DFT results

crystal & method & remark & result \\
\hline
WS2 monolayer/As (0001) interface & r²SCAN+rVV10 & - & unrelaxed work of separation 0.264 J/m²; spacing 3.40 Å; work function of the contact 4.53 eV; change of vacuum level on adding the sheet -0.0858 eV \\
SrCuAs (0001) deposited on LaCuO2 (01-12) & r²SCAN+rVV10 with HSE06 band edges & - & valence offset (film less substrate) 2.76 eV; conduction offset (film less substrate) -0.535 eV \\
TaN (11-20) [P-62m]/SrTiO3 (100) interface & r²SCAN+rVV10 with HSE06 band edges & this method failed a lab check: a barrier's change between two metals on one substrate & electron barrier 0.308 eV; hole barrier 3.03 eV \\
CoPt (001)/TbMg (100) & r²SCAN+rVV10 & - & work of separation 4.44 J/m²; shortest distance across 2.84 Å; contact potential 2.33 eV \\
Cd/InAlP2 (110) & r²SCAN with HSE06 band edges & this method failed a lab check: a barrier's change between two contacts on one III–V crystal; this method failed a lab check: a barrier's change between two nitrides or other such compounds on Si or Ge & electron barrier 1.32 eV; hole barrier 0.916 eV \\
Mg (0001)/RbTmO2 (10-14) & r²SCAN+rVV10 & this method failed a lab check: work of separation & work of separation 0.586 J/m² \\
Sr5Ge3 on Si(110) & DFT (r2SCAN) & - & interface energy 0.668 J/m² \\
MgS (100) deposited on hexagonal BN (0001), lattice match 2 & r²SCAN+rVV10 with HSE06 band edges & - & valence offset (film less substrate) 0.881 eV; conduction offset (film less substrate) -0.801 eV \\